Calculated properties

According to r2SCAN+rVV10, NaSbBr4 (space group Pnna) has a formation enthalpy of -1.01 eV/atom.